Computed values

the gas-phase protolysis Zn(C2H5)2 + HN(CH3)2 → Zn(N(CH3)2)(C2H5) + C2H6
functional: ωB97X-D3(BJ)
reacting Zn-C bond length in reactant 1: 1.96 Å
Mayer bond order in reactant 1 of the Zn–C bond involved in the reaction: 0.97
Hirshfeld stockholder charge of the first reactant's zinc atom: 0.48 e
length of the reacting H–N bond in the second reactant: 1.01 Å
Mayer bond order (MBO) of the reactive H–N bond in the second reactant: 0.98

gaseous ZnEt(OiPr)⁺, doublet, cation of: ethyl(isopropoxo)zinc
functional: ωB97X-D3(BJ)
Zn–C interatomic distance (central atom to ligand): 1.930 Å
interatomic distance d(Zn-O): 1.942 Å
C–Zn–O valence angle: 180 °

product complex of the vapor-phase ligand redistribution Zn(CH₃)₂ + BH₃ → ZnH(CH₃) + BH₂CH₃, singlet
functional: ωB97X-D3(BJ)
Zn-C bond length (bond that breaks during the reaction): 3.38 Å
Zn-C MBO (bond broken on reaction): 0.00
B-H bond length (bond that breaks during the reaction): 1.30 Å
B-H MBO (bond broken on reaction): 0.57
d(Zn–H) for the bond formed by the reaction: 1.76 Å
Mayer bond order of the new Zn–H bond made by the reaction: 0.40

reactant complex (RC) for the ligand-exchange reaction Ni(CH₂CHCH₂)₂ + Zn(C₂H₅)₂ → Ni(CH₂CHCH₂)(C₂H₅) + Zn(CH₂CHCH₂)(C₂H₅) in the gas phase, singlet
functional: ωB97X-D3(BJ)
d(Zn–C) for the bond formed by the reaction: 2.72 Å
Mayer bond order of the new Zn–C bond made by the reaction: 0.11

gaseous ZnMe(SiMe3), name: methyl(trimethylsilyl)zinc
functional: ωB97X-D3(BJ)
Zn–C interatomic distance (central atom to ligand): 1.959 Å
interatomic distance d(Zn-Si): 2.374 Å
C–Zn–Si valence angle: 180 °

gaseous ZnEt2(SMe2)
functional: PBE0-D3(BJ)
r(Zn-C) between the central atom and the ligand: 1.957 Å
r(Zn-S) between the central atom and the ligand: 2.822 Å
intrinsic atomic orbital charge on the central Zn: 1.17 e
q_Bader(Zn), central atom: 0.81 e

gaseous ZnMe2(PMe3)
functional: PBE0-D3(BJ)
r(Zn-C) between the central atom and the ligand: 1.954 Å
r(Zn-P) between the central atom and the ligand: 2.676 Å
intrinsic atomic orbital charge on the central Zn: 1.22 e
q_Bader(Zn), central atom: 0.81 e

gaseous Zn(iPr)⁺, singlet, cation of: isopropylzinc
functional: ωB97X-D3(BJ)
Zn–C interatomic distance (central atom to ligand): 2.077 Å

transition state for the gas-phase ligand-exchange reaction SiH(CH₃)₃ + Zn(C₂H₅)₂ → SiH(CH₂CH₃)(CH₃)₂ + Zn(C₂H₅)(CH₃), singlet path
functional: ωB97X-D3(BJ)
distance between the Zn and C atoms of the bond being made: 2.24 Å
Mayer bond index for the forming Zn-C bond: 0.41

gaseous ZnMeBr, name: bromo(methyl)zinc
functional: ωB97X-D3(BJ)
interatomic distance d(Zn-C): 1.929 Å
interatomic distance d(Zn-Br): 2.242 Å
Br–Zn–C valence angle: 180 °

gaseous ZnPh⁺, singlet, cation of: phenylzinc
functional: ωB97X-D3(BJ)
Zn–C interatomic distance (central atom to ligand): 1.940 Å

gaseous ZnMe(OCH2CF3)
functional: PBE0-D3(BJ)
r(Zn-C) between the central atom and the ligand: 1.902 Å
r(Zn-O) between the central atom and the ligand: 1.786 Å
intrinsic atomic orbital charge on the central Zn: 1.28 e
q_Bader(Zn), central atom: 1.01 e